Simulation summary

* ZrSSe [P3m1], ultrathin sheet, 1 layer thick: DFT-LDA (remark: doubtful) electron affinity (EA) 5.48 eV
* VCrBr5Cl, sheet: HSE06 hybrid DFT (remark: doubtful) IP 7.45 eV
* orthorhombic InGaAl10As12 [Amm2, #38]: DFT (PBEsol) (remark: doubtful) average high-frequency dielectric constant 10.14, static refractive index n(0) averaged over directions 3.185
* CoAg [P-6m2], (11-20) surface, 6.8 Å film: MACE-MPA-0 (machine-learned potential) surface formation energy 0.86 J/m2
* ordered PbS$_{0.75}$Se$_{0.25}$ [R$\bar{3}$m], (11$\bar{2}$0) surface, slab thickness = 10.5 Å: DFT (PBE) electron affinity (EA) 4.26 eV
* NiSi [Pmmn], (010) surface, slab thickness = 11.4 Å: DFT-LDA density of states within about 0.2 eV of the Fermi energy 0.362 states/eV per atom
* ordered Mg$_{0.5}$Zn$_{0.5}$O [Cm], neutral vacancy on the O sublattice (VO) (next to 1 Mg and 3 Zn), biaxially strained by -2% in the (10$\bar{1}$0) plane, supercell of 32 atoms, pure-element chemical potentials: SevenNet-0 (machine-learned potential) E$_{f}$ 4.85 eV
* Ga$_{8}$Te$_{3}$SeS$_{4}$, ultrathin sheet: MS2 (remark: doubtful: it includes the strain energy of another functional's geometry) ΔH$_{f}$ -0.48 eV atom⁻¹
* thortveitite-type Mn$_{2}$P$_{2}$O$_{7}$: PBE0 (remark: not the ground state) magnetic moment per atom 0.91 μB per atom
* ordered Si$_{0.5}$Ge$_{0.5}$ [Pnma]: HSEsol (remark: doubtful: the step to a band edge, which was taken from another method's bands, may not hold here) calculated band gap E$_{g}$ 0.83 eV [measured: Si0.5Ge0.5 (alloy, amorphous): optical gap = 1.45 eV (film, hydrogenated a-Si,Ge:H, about 50 at.% Ge, glow discharge, Tauc plot)]
* Ga$_{2}$NP [P3m1], neutral Ga-on-P antisite (GaP), supercell size: 36 atoms, reference: pure elements: DFT (PBEsol) E$_{f}$ 1.78 eV
* WMoS$_{3}$Se, Sc dopant on a Mo site (ScMo) in a sheet, x_Sc = 25%: SCAN (remark: doubtful) total magnetization of the cell 0.999 μB, maximum spin magnetic moment on a single atom 0.361 μB
* half-Heusler ScNiSb, Ag dopant on a Ni site (AgNi), x_Ag = 12.5%: PBEsol+U (remark: doubtful) total magnetization of the cell 0.002 μB, maximum spin magnetic moment on a single atom 0.000 μB
* NiAuSn8 [C222], (010) surface, 5.7 Å film: r2SCAN meta-GGA calculated band gap E$_{g}$ 0.00 eV
* CoCuSi$_{2}$ [Pmc2$_{1}$], (010) surface, slab thickness = 5.6 Å: DFT (PBEsol) density of states within about 0.2 eV of the Fermi energy 0.642 states/eV per atom
* TaNbV$_{2}$Se$_{10}$ [Cm]: DFT (PBE) (remark: doubtful: it includes the strain energy of another functional's geometry) E$_{mix}$ (ref. TaVSe$_{5}$ and NbVSe$_{5}$, both Pm) -0.451 meV atom⁻¹
* ordered NiGe$_{0.5}$Si$_{0.5}$ [Pmc2$_{1}$]: DFT (PBE) density of states within about 0.2 eV of the Fermi energy 0.303 states/eV per atom
* B1 AlN, (001) surface, slab thickness = 16.2 Å: HSE06+D3(BJ) IP 5.35 eV [measured: AlN (P63mc): ionisation energy = 9.5 eV (air-exposed epitaxial film, unchanged after sputter and anneal, synchrotron ARUPS)]
* Sc$_{3}$CoC$_{4}$ [Immm], (100) surface, slab thickness = 5.1 Å: DFT-LDA density of states within about 0.2 eV of the Fermi energy 0.843 states/eV per atom
* Ti$_{2}$W$_{3}$ [C2/m]: rev-vdW-DF2 (remark: doubtful: it includes the strain energy of another functional's geometry) ΔH$_{f}$ -0.05 eV atom⁻¹
* PbO [Pmn2$_{1}$], ultrathin sheet, 2-layer stack: r2SCAN+D3(BJ) hole effective mass m$_{h}$* harmonically averaged over directions 2.477 m_0
* Al [Fm-3m]: PBE+D3(BJ) density of states within about 0.4 eV of the Fermi energy 0.393 states/eV per atom, G$_{VRH}$ 35.08 GPa, Young's modulus (Voigt–Reuss–Hill average) 92.57 GPa, elastic stiffness coefficient c$_{11}$ 124.5 GPa, elastic stiffness coefficient c$_{12}$ 65.92 GPa, elastic stiffness coefficient c$_{44}$ 39.56 GPa [measured: shear modulus = 26 GPa (fcc), Young's modulus = 68.9 GPa (fcc, 298 K), C11 = 107.3 GPa (fcc, single crystal, 298 K), C12 = 61 GPa (fcc, single crystal, 298 K), C44 = 28.5 GPa (cubic, single crystal, 298 K)]
* Sc$_{2}$AlN$_{3}$ [Immm], (010) surface, slab thickness = 4.5 Å: DFT (PBE) electron affinity (EA) 2.58 eV
* ordered Si$_{1.5}$Ge$_{0.5}$C [Cc], (010) surface, slab thickness = 5.0 Å: DFT (PBEsol) surface formation energy 1.55 J/m2